Computed values

At the HSE06@PBE level, a substitutional O impurity at the F site in CdF2 [I4/mmm, No. 139] (4.17% O doping, -1.2% biaxial strain in the (001) plane) shows a computed energy of the lowest unoccupied state relative to the highest occupied state of 2.533 eV, a net spin magnetisation per cell of 1 μ_B and a highest spin moment of any atom of 0.440 μ_B.
According to DFT-PBEsol, the (10-10) surface of ZnNiTe2 [P-3m1] (7.3 Å film) has an average DOS within approximately ±0.2 eV of the Fermi level of 0.473 states/eV per atom.
According to PW91, Ag6NbVO8 [C2] has a directional harmonic mean hole mass ⟨1/mh*⟩⁻¹ of 1.484 m_e and an excess enthalpy over a mechanical mixture of C2/c Ag3VO4 and C2/c Ag3NbO4 of 0.512 meV per atom.
According to DFT-PBEsol, WCr2Si6 [C222, No. 21] has a V/N of 12.3 Å3/atom.
At the HSE06@PBE level, Ca2SnO4 [Pbam] shows a computed electronic band gap of 4.46 eV. As measured, it has a band gap of 5.05 eV.
At the DFT-HSE06 level, HfSnO4(010) [Cmmm, No. 65] (3.5 Å thick layer) shows a valence band maximum below the vacuum level of 6.18 eV.
According to MACE-MPA-0 (machine-learned potential), KNa2AuO2(001) [Pnnm, No. 58] (7.9 Å thick layer) has an E_surf of 0.55 J m-2.
According to AM05, Zn3CdO4 [P-43m, No. 215] has a bulk modulus B0 of 159 GPa.